reaction Ta(NH3)(Cp)* → Ta(NH2)(Cp)* + H* on N-terminated ε-TaN(10-11) by rev-vdW-DF2 (remark: the barrier may be far too high, as the path may not begin at the reactant's lowest pose) -> N-H separation at the saddle point for the dissociating bond 1.42 angstrom, magnitude of the imaginary vibrational wavenumber at the saddle point, slab kept rigid 1132 1/cm, net Bader charge on the adsorbate in the activated complex 0.35 e, ZPE correction to the forward barrier -0.15 eV
reaction Hf(CH3O)(MeCp)2(NH2)* → Hf(CH3OH)(MeCp)2(NH)* on Hf/N-terminated HfN(100) by rev-vdW-DF2 (remark: the barrier may be far too high, as the path may not begin at the reactant's lowest pose) -> N-H separation at the saddle point for the dissociating bond 1.48 angstrom, forming O-H bond distance at the TS 1.12 angstrom, magnitude of the imaginary vibrational wavenumber at the saddle point, slab kept rigid 689 1/cm, net Bader charge on the adsorbate in the activated complex -0.59 e, ZPE correction to the forward barrier -0.11 eV
bond-breaking step that turns adsorbed CHNH into adsorbed HCN plus hydrogen adatom on Al/Ru-terminated RuAl(110) by rev-vdW-DF2 -> N-H separation at the saddle point for the dissociating bond 1.41 angstrom, magnitude of the imaginary vibrational wavenumber at the saddle point, slab kept rigid 1215 1/cm, net Bader charge on the adsorbate in the activated complex -1.05 e, ZPE correction to the forward barrier -0.19 eV
elementary step NH$_2$* + O* → NH* + OH* on Si/Ti-terminated Ti$_5$Si$_3$(0001) by rev-vdW-DF2 (remark: the program warned about an electronic state; a much lower path may exist) -> N-H separation at the saddle point for the dissociating bond 1.64 angstrom, forming H-O bond distance at the TS 1.04 angstrom, magnitude of the imaginary vibrational wavenumber at the saddle point, slab kept rigid 204 1/cm, net Bader charge on the adsorbate in the activated complex -1.95 e, ZPE correction to the forward barrier -0.04 eV
elementary step NH$_3$* → NH$_2$* + H* on CH$_2$CHCH$_2$-covered Ir(211) with 1.8 preadsorbed CH$_2$CHCH$_2$ per nm², 1.09 nm² surface supercell by rev-vdW-DF2 -> N-H separation at the saddle point for the dissociating bond 1.57 angstrom, magnitude of the imaginary vibrational wavenumber at the saddle point, slab kept rigid 948 1/cm, net Bader charge on the adsorbate in the activated complex -0.11 e, ZPE correction to the forward barrier -0.22 eV